Computed values

r²SCAN gives Ag3CdAl2 (space group P3m1, no. 156) a K0 of 94 GPa.